DFT results

compound & symmetry & system & functional & remark & ΔE_CO* (RPBE) [eV] \\
\hline
Zr8N5(001) surface & P-4m2, tetragonal & slab: large & RPBE & - & -3.073 \\
Sb16Te3 & R-3m & (0001) surface & RPBE & - & -0.01 \\
CaCu2Zn9 & I41/amd, tetragonal & - & RPBE & −0.90 eV on another face & -0.34 \\
TlPb2Se3(010) surface & Immm, orthorhombic & - & RPBE & relaxed again to a volume 10% larger than its try's & -0.03 \\